DFT results

interstitial O near the interface of amorphous Al2O3 on amorphous In3GaZn2O8, 6.2 Å into the amorphous In3GaZn2O8 from interface 2, bonded to 1 In + 2 O at charge +2, bonded to 2 In + 1 Zn at charge -2; hybrid DFT (HSE06) (remark: one site in one model); net spin moment (charge state +1) 1 μB; length of the O atom's shortest bond, to O (charge state +1) 1.442 Å; intrinsic atomic orbital (IAO) charge of the O atom (charge state +1) -0.43 e; largest Hirshfeld spin of one atom, on O (charge state +1) 0.80 μB
one S atom on freestanding h-BN monolayer with a 4-atom nanopore (one N and its 3 nearest neighbours missing), in its deepest site; RPBE-D3(0) on r2SCAN+rVV10 geometries (remark: bonds of the sheet break open); net spin moment 4 μB
regular Si-Si bond with added NH near the interface of SiO2 on relaxed Si0.25Ge0.75(001), distance from interface 2 into the Si0.25Ge0.75: 0.7 Å; hybrid DFT (HSE06) (remark: one site in one model); net spin moment (charge state 0) 0.00 μB
interface-adjacent H interstitial at the coherent In0.5Ga0.5As/InP(001) heterointerface, distance 7.0 Å into InP from interface 1, bonding: 1 P at q = +1, 1 In at q = -1; hybrid DFT (HSE06) (remark: one site in one model; its depth differs with its charge); net spin moment (charge state -1) 0.00 μB; length of the H atom's shortest bond, to In (charge state -1) 2.023 Å; intrinsic atomic orbital (IAO) charge of the H atom (charge state -1) -0.27 e
Ge on Ga's site with added H near the interface of SiO2 on the polar faces of GaN, d = 3.2 Å into GaN, interface 1: Ga-polar GaN(0001)/SiO2; hybrid DFT (HSE06) (remark: one site in one model); net spin moment (charge state +1) 1 μB; largest Hirshfeld spin of one atom, on Ga (charge state +1) 0.53 μB
Sb-for-Si substitution at a Si dangling bond with three N back-bonds near the interface of Si3N4 on polar Al0.25Ga0.75N surfaces, 5.1 Å inside the a-Si3N4 layer, measured from interface 2 with the N-face (000-1) of Al0.25Ga0.75N; hybrid DFT (HSE06) (remark: one site in one model); net spin moment (charge state -1) 1 μB; length of the Sb atom's shortest bond, to N (charge state -1) 2.055 Å; intrinsic atomic orbital (IAO) charge of the Sb atom (charge state -1) 0.87 e; largest Hirshfeld spin of one atom, on Sb (charge state -1) 0.56 μB
interstitial hydrogen near the interfaces of a Hf0.5Zr0.5O2/SiO2 bilayer dielectric on Si(001), interface 2 (first one between SiO2 and Hf0.5Zr0.5O2), 1.7 Å into a-SiO2, bonded to 1 O (charge +1) or 2 Hf (charge -1); hybrid DFT (HSE06) (remark: one site in one model; its depth differs with its charge); net spin moment (charge state -1) 0.00 μB; length of the H atom's shortest bond, to Hf (charge state -1) 1.995 Å; intrinsic atomic orbital (IAO) charge of the H atom (charge state -1) -0.34 e
Mo-on-Al substitution near the interface between an amorphous Al2O3 overlayer and a MoS2 monolayer, 2.9 Å from interface 1 in a-Al2O3, coordinated by 4 O; HSE06+D3(BJ) (remark: one site in one model); net spin moment (charge state +2) 1 μB; length of the Mo atom's shortest bond, to O (charge state +2) 1.767 Å; intrinsic atomic orbital (IAO) charge of the Mo atom (charge state +2) 1.85 e; largest Hirshfeld spin of one atom, on Mo (charge state +2) 0.81 μB
interstitial O in the near-interface region of the Al2O3/As-terminated In0.5Ga0.5As(001) system, 0.0 Å into the amorphous Al2O3 from interface 1, the upper As-terminated (001) face of In0.5Ga0.5As against Al2O3, bonded to 2 Al + 1 Ga at charge 0, bonded to 2 Al at charge -2; hybrid DFT (HSE06) (remark: one site in one model; the defect moves or rebonds away from this site); net spin moment (charge state 0) 0.00 μB; length of the O atom's shortest bond, to Al (charge state 0) 1.737 Å; intrinsic atomic orbital (IAO) charge of the O atom (charge state 0) -0.89 e
O vacancy in the near-interface region of SiO2 on polar-face Al0.25Ga0.75N, 1.4 Å into amorphous SiO2 from interface 2 (N face, (000-1), of Al0.25Ga0.75N), site bonded to 2 Si; hybrid DFT (HSE06) (remark: one site in one model); net spin moment (charge state 0) 0.00 μB; shortest distance across the vacancy, Si-Si (charge state 0) 2.36 Å
an O vacancy with added 2 F near the interface of orthorhombic HfO2(100) on amorphous SiO2, 0.3 Å into the orthorhombic HfO2 from interface 1; hybrid DFT (HSE06) (remark: one site in one model); net spin moment (charge state +1) 1 μB; largest Hirshfeld spin of one atom, on O (charge state +1) 0.65 μB
V_O–F complex near the a-La2O3/a-SiO2 interface, distance from interface 1 into the amorphous La2O3: 0.5 Å; hybrid DFT (HSE06) (remark: one site in one model); net spin moment (charge state -1) 0.00 μB; length of the F atom's shortest bond, to La (charge state -1) 2.427 Å; intrinsic atomic orbital (IAO) charge of the F atom (charge state -1) -0.47 e
an O vacancy with added H near the interface of HfO2/SiO2 on Si(001) (model 2), 0.8 Å into the amorphous SiO2 from interface 1, the upper (001) face of Si against SiO2; hybrid DFT (HSE06) (remark: one site in one model); net spin moment (charge state +1) 0.00 μB; length of the H atom's shortest bond, to Si (charge state +1) 1.531 Å; intrinsic atomic orbital (IAO) charge of the H atom (charge state +1) -0.21 e
single fluorine adatom on a free-standing 2H-WSe2 monolayer compressed biaxially by 2%; hybrid DFT (HSE06) (remark: such sites, shapes and spins missed their lab check); net spin moment (charge +1) 0.0 μB; distance from the F atom to its nearest neighbour, Se (charge +1) 1.75 Å; height of the F atom above the sheet's outer atomic plane (charge +1) 1.51 Å; Bader charge of the F atom (charge +1) -0.60 e; net spin moment (charge 0) 1 μB; distance from the F atom to its nearest neighbour, Se (charge 0) 2.00 Å
an O vacancy near the interface of Al2SiO5 on GaN(0001), 5.0 Å into the amorphous Al2SiO5 from interface 1, the Ga face, (0001), of GaN against Al2SiO5, at a site bonded to 2 Al + 1 Si; hybrid DFT (HSE06) (remark: one site in one model); net spin moment (charge state +2) 0.00 μB; shortest distance across the vacancy, Al-Al (charge state +2) 4.64 Å
Sn on In's site with added F near the interface of amorphous HfO2 on amorphous In2O3, 6.6 Å into the amorphous In2O3 from interface 1; hybrid DFT (HSE06) (remark: one site in one model); net spin moment (charge state 0) 0.00 μB
an N vacancy near the interface of Si3N4 on GaN(1-100), 0.5 Å into the GaN from interface 2, at a site bonded to 3 Ga + 1 Si; hybrid DFT (HSE06) (remark: one site in one model); net spin moment (charge state -3) 0.00 μB; shortest distance across the vacancy, Si-Ga (charge state -3) 2.33 Å
indium on the aluminum site near the interface of a-Al2O3 on a-InGaZn4O7, 5.1 Å from interface 2 in a-Al2O3, coordinated by 5 O; hybrid DFT (HSE06) (remark: one site in one model); net spin moment (charge state 0) 0.00 μB; length of the In atom's shortest bond, to O (charge state 0) 2.035 Å; intrinsic atomic orbital (IAO) charge of the In atom (charge state 0) 1.30 e
Nb on Se's site in free-standing monolayer 2H-MoSe2; hybrid DFT (HSE06) (remark: such sites, shapes and spins missed their lab check); net spin moment (charge +1) 0.0 μB; distance from the Nb atom to its nearest neighbour, Mo (charge +1) 2.54 Å; Bader charge of the Nb atom (charge +1) 0.95 e; net spin moment (charge 0) 1 μB; distance from the Nb atom to its nearest neighbour, Mo (charge 0) 2.61 Å; Bader charge of the Nb atom (charge 0) 0.88 e
gallium on the arsenic site near the Al2O3/GaAs(001) interface (As-terminated GaAs), 9.4 Å into the GaAs from interface 2, the lower As-terminated (001) face of GaAs against Al2O3, at a site bonded to 4 Ga; hybrid DFT (HSE06) (remark: one site in one model); net spin moment (charge state +2) 0.00 μB; length of the Ga atom's shortest bond, to Ga (charge state +2) 2.429 Å; intrinsic atomic orbital (IAO) charge of the Ga atom (charge state +2) 0.10 e
O vacancy decorated with 2 H atoms in the interfacial region of HfO2/SiO2 on Si0.75Ge0.25(001) strained to Si, 1.3 Å from SiO2/Si0.75Ge0.25 interface 1 on the upper (001) face of Si0.75Ge0.25, within the amorphous SiO2; hybrid DFT (HSE06) (remark: one site in one model); net spin moment (charge state 0) 0.00 μB
Si-site vacancy close to the SiO2/Si0.5Ge0.5(001) interface with relaxed Si0.5Ge0.5, 1.8 Å into the Si0.5Ge0.5 from interface 2, at a site bonded to 1 Ge + 1 O + 2 Si; hybrid DFT (HSE06) (remark: one site in one model; the defect moves or rebonds away from this site); net spin moment (charge state +1) 1 μB; shortest distance across the vacancy, O-Si (charge state +1) 1.66 Å; largest Hirshfeld spin of one atom, on Ge (charge state +1) 0.50 μB
Ge-for-Si substitution near the Si4O5N2/Si(001) interface, 1.4 Å from interface 2 in a-Si4O5N2, coordinated by 1 N and 3 O; hybrid DFT (HSE06) (remark: one site in one model); net spin moment (charge state 0) 0.00 μB; length of the Ge atom's shortest bond, to O (charge state 0) 1.751 Å; intrinsic atomic orbital (IAO) charge of the Ge atom (charge state 0) 1.17 e
O vacancy with added 2 H near the interface of SiO2 on the polar faces of 4H-SiC, in a-SiO2 5.0 Å from interface 1, the Si-face 4H-SiC(0001)/a-SiO2 interface; hybrid DFT (HSE06) (remark: one site in one model; the passivant doesn't stay bonded at the defect); net spin moment (charge state +3) 1 μB; largest Hirshfeld spin of one atom, on Si (charge state +3) 0.65 μB
H_i close to the Si(111)–Si3N4 boundary, 2.4 Å from interface 2 into the Si, q = +1: bonded to 1 Si, q = -1: bonded to 1 Si; hybrid DFT (HSE06) (remark: one site in one model); net spin moment (charge state -1) 0.00 μB; length of the H atom's shortest bond, to Si (charge state -1) 1.648 Å; intrinsic atomic orbital (IAO) charge of the H atom (charge state -1) -0.23 e
one Br atom on free-standing graphene with a 21.8° tilt boundary of pentagons and heptagons, where it lands; HSE06-D3(BJ) on r2SCAN+rVV10 geometries (remark: the spin state depends on the k-mesh); net spin moment 1 μB
O vacancy with added F near the interface of SiO2 on Si0.75Ge0.25(001) strained to Si, distance from interface 1 into the amorphous SiO2: 5.6 Å; hybrid DFT (HSE06) (remark: one site in one model); net spin moment (charge state -1) 0.00 μB; length of the F atom's shortest bond, to Si (charge state -1) 1.571 Å; intrinsic atomic orbital (IAO) charge of the F atom (charge state -1) -0.54 e
vacant O site near the boundary between non-crystalline ZrO2 and non-crystalline Al2O3, 5.2 Å from interface 1 in a-Al2O3, coordinated by 3 Al; hybrid DFT (HSE06) (remark: one site in one model); net spin moment (charge state 0) 0.00 μB; shortest distance across the vacancy, Al-Al (charge state 0) 2.86 Å
O-vacancy defect near the interface between HfO2 and GaN(0001), 1.9 Å into amorphous HfO2 from interface 2 (N face, (000-1), of GaN), site bonded to 2 Hf; hybrid DFT (HSE06) (remark: one site in one model); net spin moment (charge state 0) 0.00 μB; shortest distance across the vacancy, Hf-Hf (charge state 0) 3.10 Å
a Si vacancy with added 2 H near the interface of pseudomorphic Si0.75Ge0.25 on Si(001), 3.4 Å into the Si from interface 1; hybrid DFT (HSE06) (remark: one site in one model); net spin moment (charge state -1) 1 μB; largest Hirshfeld spin of one atom, on Si (charge state -1) 0.23 μB
free-standing graphene with a four-atom hole (one C and its three neighbours), periodic sheet of 68 atoms per cell; r2SCAN+rVV10 (remark: the spin state depends on the k-mesh); net spin moment 1 μB
a Ge vacancy near the interface of Al2O3 on Ge(001), 3.3 Å into the Ge from interface 1, the upper (001) face of Ge against Al2O3, at a site bonded to 4 Ge; hybrid DFT (HSE06) (remark: one site in one model); net spin moment (charge state -3) 1 μB; shortest distance across the vacancy, Ge-Ge (charge state -3) 3.22 Å; largest Hirshfeld spin of one atom, on Ge (charge state -3) 0.17 μB